A (010) slab of Ge1 Mg2 O4 (space group Pbam, No. 55) (film 13.5 angstroms in thickness) was studied in DFT-r2SCAN, where its E_vac − E_CBM equals 2.7 eV.
Within DFT-PBEsol, a (100) slab of Ba1 O1 S1 Zn1 (space group Pca2₁, No. 29) (film 12.5 angstroms in thickness) is found to have an E_vac − E_CBM of 2.4 eV.
Within DFT-r2SCAN, a (010) slab of Au1 Cu1 F6 (space group P2₁/c, No. 14) (film 5.5 angstroms in thickness) is found to have an E_vac − E_CBM of 8.5 eV.
A (100) slab of F1 O1 Pu1 (space group P4/nmm, No. 129) (film 5.9 angstroms in thickness) was studied in HISS (remark: doubtful), where its E_vac − E_CBM equals 1.1 eV.
A (010) slab of Cu2 Hf1 S4 Tl2 (space group C2/m, No. 12) (film 5.6 angstroms in thickness) was studied in DFT-HSE06, where its E_vac − E_CBM equals 3.0 eV.
Within r2SCAN+D3(BJ), a sheet of TiS2 (space group C2/m) (4 layers) is found to have an E_vac − E_CBM of 5.9 eV.
The (001) surface of MgB4 (space group Pnma) (7.4 Å film) was studied in DFT-r2SCAN, where its E_vac − E_CBM equals 3.6 eV.
Within DFT-PBEsol, a (010) slab of Co1 Rh1 Se4 Ti1 (space group Cm, No. 8) (film 3.5 angstroms in thickness) is found to have an E_vac − E_CBM of 4.8 eV.
A (010) slab of Ba1 Mg1 Si1 (space group Pnma, No. 62) (film 9.5 angstroms in thickness) was studied in PBEsol+D3, where its E_vac − E_CBM equals 2.2 eV.
Within DFT-PBEsol, the (010) surface of Sr2MgSb2 (space group Cmc21) (8.8 Å film) is found to have an E_vac − E_CBM of 2.4 eV.
Within r2SCAN+D3(BJ)-ATM, a (010) slab of Hf1 O4 V1 (space group P2/c, No. 13) (film 10.2 angstroms in thickness) is found to have an E_vac − E_CBM of 5.3 eV.
The (010) surface of Pb4SnS4Se (space group Imm2) (5.9 Å film) was studied in DFT-r2SCAN, where its E_vac − E_CBM equals 2.8 eV.
Within DFT-r2SCAN, a (001) film of Bi1 O6 Pb2 Ru1 (~8 Å thick, indexed on the ordered crystal's axes, outermost Pb replaced by Ba) is found to have an E_vac − E_CBM of 1.9 eV.
Within DFT-PBEsol, a (010) slab of Cl3 Rb1 Sn1 (space group Amm2, No. 38) (film 15.2 angstroms in thickness) (remark: doubtful: the cells may differ in a second way, such as a distortion that only some of them made, so their differences needn't come from the stated change) is found to have an E_vac − E_CBM of 3.1 eV.
A sheet of SnS (space group Cmc21) (1 layer) was studied in HISS, where its E_vac − E_CBM equals 2.9 eV. Experiment gives SnS (Pnma) an electron affinity of 3.65 eV (single crystal, 300 K, XPS and IPES).
A (112̄0) slab of Ca1 La2 O6 Zr1 (space group R3̄, No. 148) (film 11.9 angstroms in thickness) was studied in DFT-r2SCAN, where its E_vac − E_CBM equals 1.6 eV.
A (112̄0) slab of Hg2 Mg1 Te4 Zn1 (space group R3m, No. 160) (film 9.0 angstroms in thickness) was studied in DFT-PBEsol, where its E_vac − E_CBM equals 4.0 eV.
Within DFT-PBEsol, the (110) surface of Sc4GeO8 (space group C2/m) (8.9 Å film) is found to have an E_vac − E_CBM of 1.9 eV.
The (110) surface of SnGe4 (space group I41/a) (9.8 Å film, hydrogen-capped) was studied in DFT-PBEsol, where its E_vac − E_CBM equals 3.6 eV.
The (010) surface of InSb2Se (space group P-1) (7.0 Å film) was studied in DFT-r2SCAN, where its E_vac − E_CBM equals 3.7 eV.
Within DFT-PBEsol, the (10-10) surface of Ga5AlN3As3 (space group P31m) (5.3 Å film) is found to have an E_vac − E_CBM of 4.4 eV.
A (010) slab of As1 Ga1 In1 P1 (space group Pmm2, No. 25) (film 18.3 angstroms in thickness) was studied in DFT-PBEsol, where its E_vac − E_CBM equals 4.3 eV.
Within DFT-r2SCAN, a (110) slab of Au1 C2 Rb1 (space group P4/mmm, No. 123) (film 6.3 angstroms in thickness) is found to have an E_vac − E_CBM of 2.3 eV.
A sheet of Ga2 In2 S1 Se3 (space group Pm, No. 6) (thickness of 2 layers) was studied in HSE06+D3 (remark: doubtful), where its E_vac − E_CBM equals 4.2 eV.
A (110) slab of ordered Mg₀.₂₅Zn₀.₇₅O (space group Cmcm, No. 63) (film 11.0 angstroms in thickness) was studied in r2SCAN+rVV10, where its E_vac − E_CBM equals 3.6 eV.
Within DFT-r2SCAN, a (100) slab of As1 Ga3 In2 Sb4 (space group Imm2, No. 44) (film 6.6 angstroms in thickness) is found to have an E_vac − E_CBM of 4.5 eV.
Within DFT-PBEsol, a (010) slab of ordered Sc₀.₅In₀.₅N (space group Pmc2₁, No. 26) (film 6.1 angstroms in thickness) is found to have an E_vac − E_CBM of 4.1 eV.
Within DFT-PBEsol, a (100) slab of Ge2 Si1 (space group Cmc2₁, No. 36) (H-capped slab of thickness 11.8 Å) is found to have an E_vac − E_CBM of 3.5 eV.
Within DFT-PBEsol, a (010) slab of Ag1 La1 Se3 Sr1 (space group P2₁/m, No. 11) (film 8.5 angstroms in thickness) is found to have an E_vac − E_CBM of 3.3 eV.
Within DFT-r2SCAN, the (101) surface of LaAgF4 (space group P4/mmm) (9.9 Å film) is found to have an E_vac − E_CBM of 2.9 eV.
Within DFT-HSE06, a (112̄0) slab of As1 La1 S1 Sr1 (space group R3m, No. 160) (film 8.6 angstroms in thickness) is found to have an E_vac − E_CBM of 2.5 eV.
Within LAK, a (110) slab of Au2 Ba1 Si1 (space group I4₁/amd, No. 141) (film 3.8 angstroms in thickness) is found to have an E_vac − E_CBM of 3.3 eV.